DFT results

formula  space group  method  result
Ba2V2Te2O11  P21/m  r2SCAN  electron effective mass for density of states calculations 8.7 m_0; electron effective density of states (Nc) at 300 K 6.5e+20 cm^-3; CB1–CB2 separation 0.00 eV; hole effective mass m_h* 6.1 m_0; density of states effective mass of holes 5.9 m_0; 300 K effective density of valence-band states N_V 3.6e+20 cm^-3
Ra3CaPb2O6  P-3m1  r2SCAN  atomic volume 20.6 Å³/atom
Ni4GaGe3  Cm  r2SCAN  shear modulus of elasticity 69.7 GPa; Young's modulus of elasticity 182 GPa; Poisson's coefficient ν 0.30; ρ 8.21 g/cm^3; bulk modulus 152 GPa; elastic anisotropy index Aᵁ 0.36
ThSiS  I4/mmm  r2SCAN  Im ε_inter at ħω = 0.5 eV 31; Im ε_inter at ħω = 0.75 eV 4.8; Im ε_inter at ħω = 1 eV 2.7; Im ε_inter at ħω = 1.25 eV 6.3; Im ε_inter at ħω = 1.5 eV 6.6; Im ε_inter at ħω = 2 eV 9.0
Li2La3Pb4  C2/m  r2SCAN  average net Bader charge per Li atom 0.84 e; average net Bader charge per La atom 1.37 e; average net Bader charge per Pb atom -1.45 e
Li3Ag2Cl6  C2/m  r2SCAN  nearest-neighbour bond length d(Li–Cl) 2.49 angstrom; nearest-neighbour bond length d(Ag–Cl) 2.52 angstrom
C11H10ClNO3  P21  r2SCAN+rVV10  number of electrons in occupied 2p states per N atom 3.8; N 2p-band center vs. VBM (occupied states) -5.91 eV; number of electrons in occupied 3p states per Cl atom 5.1; Cl 3p-band center vs. VBM (occupied states) -3.19 eV
Ni2RhGe  P21  r2SCAN  D(E_F) 0.83 per eV per atom